Calculated properties

Mo(110), with half a layer of O in threefold hollows (2×1), N atom (in C6H18HfN3; bonded to 2 C and Hf; one of 2 alike) of reacted Hf(NMe2)4 (split into C6H18HfN3 (on Mo and O) and C2H6N (on Mo)), coverage 0.89 per nm² | PBEsol ΔSCF on r2SCAN+rVV10 geometries (remark: not checked against measurements; other products may be lower; the hole is probably overscreened in this small cell) | core-level N 1s binding-energy shift (relative to N bonded to 2 C and Hf in gaseous Hf(NMe2)4, after adding the adsorbate-free surface's work function): 0.11 eV
wurtzite gallium nitride, fluorine interstitial defect, most stable configuration on the diffusion path | HSE (remark: a rival form or path lies close; not checked against measurements) | relaxation volume (charge -1, Fermi level at the valence band top): 8.3 Å³ | relaxation volume (charge -1, Fermi level at the conduction band bottom): 2.2 Å³
In-Ga-O in the amorphous phase (In:Ga at. ratio 1:1), O atom (bonded to 2 In and 2 Ga; 2.72 Å from the defect) at an O vacancy (charge 0; the missing O was bonded to 1 In and 2 Ga; nearest metals Ga at 1.7 Å, Ga at 1.7 Å, In at 2.5 Å, In at 2.9 Å and Ga at 3.2 Å) | HSE06 on r2SCAN geometries (remark: such values missed their lab check; a learned potential made the glass) | quadrupole coupling C_Q of ¹⁷O: -1.02 MHz
substitutional chlorine impurity (Cl_O) in amorphous In-Ga-Zn-O of composition In:Ga:Zn = 5:1:6, O site initially coordinated by four Zn (1.91, 1.93, 1.94, 1.98 Å), Fermi level at the CBM, chemical potentials from ½Cl2 and ½O2 | HSE06 (relaxed in HSE06) (remark: a learned potential made the glass; not checked against measurements; one site in one model) | formation energy (charge +1): 1.81 eV | formation energy (charge -1): 2.85 eV
substitutional N at the O site in amorphous Ga2O3, at an O site with original Ga–O bond lengths of 1.85, 1.85 and 1.96 Å | HSE06 (relaxed in HSE06) (remark: a learned potential made the glass; not checked against measurements, and a related check on crystals missed; the RPA puts such levels lower in energy; one site in one model) | transition level below conduction band (+1/-1): 1.39 eV
gas-phase reaction SiI3OC(CH3)(CHC(CH3)(O)) → CH3C(O)CHCCH2 + SiI3OH | ωB97M(2)//PBE0-D3(BJ) (remark: the same calculation in ωB97M-V missed its lab check on main-group barriers) | activation enthalpy at 298 K (one step): 307.7 kJ/mol
MnP-type NiSi (Pnma), Sn migration by the vacancy mechanism, path: the lowest for long-range travel along one line, on Ni's site, paired with a vacancy of Ni | GGA-PBEsol (remark: a rival form or path lies close; not checked against measurements) | lowest principal value of the saddle's elastic dipole less the ground state's orientation average (positive if it expands the crystal): -3.1 eV | middle principal value of the saddle's elastic dipole less the ground state's orientation average (positive if it expands the crystal): 4.0 eV | highest principal value of the saddle's elastic dipole less the ground state's orientation average (positive if it expands the crystal): 12.6 eV
amorphous In-Zn oxide (In:Zn = 1:1), O atom (bonded to 2 In and 1 Zn; 3.25 Å from the defect) at an O vacancy (charge 0; the missing O was bonded to 2 In and 1 Zn; nearest metals In at 1.7 Å, Zn at 2.0 Å, In at 2.2 Å, In at 3.1 Å and Zn at 3.8 Å) | r²SCAN (remark: such values missed their lab check; a learned potential made the glass) | quadrupole coupling C_Q of ¹⁷O: 2.65 MHz | field-gradient asymmetry η: 0.26
isolated neutral Se–Sr diatomic system, lowest state found, repulsive part of V(R), classical collision of moving Sr with stationary Se, lab-frame projectile energy | scalar-relativistic r2SCAN (remark: not checked against measurements) | nuclear stopping cross section (at 211 eV): 499 eV Å² | nuclear stopping cross section (at 633 eV): 897 eV Å² | nuclear stopping cross section (at 2110 eV): 1560 eV Å² | nuclear stopping cross section (at 6329 eV): 2470 eV Å²
a-SiO2 slab with 4.1 surface OH per nm², H2 adsorbed on a full inhibitor layer of (dimethylamino)trimethylsilane (bound by SiMe3(NMe2) + H* → SiC3H9* + C2H7N; 2.8 per nm²), lateral cell area 1.45 nm², under 10 Pa of gas | transition-state theory on r2SCAN+rVV10 (remark: this method missed its lab check on layers' densities and losses; one patch of a glass that a learned potential made; the slab has a lower form) | log10 of the equilibrium fractional coverage by the intact molecule, ignoring reactions (250 °C): -6.6
gas-phase reaction Ge(OH)4 → Ge(OH)3 + OH | ωB97M(2)//PBE0-D3(BJ) (remark: not checked against measurements) | bond dissociation enthalpy at 298 K: 445.3 kJ/mol
polar o-ZrO2 (Pca2_1) with a cation sublattice that is 12.5% Mo and 6.25% vacant, the vacancies compensating the Mo, fully relaxed, single Zr26Mo4O64 SQS | GGA-PBEsol (remark: not checked against measurements) | lattice constant a: 5.288 Å | lattice constant b: 5.032 Å | lattice constant c: 5.080 Å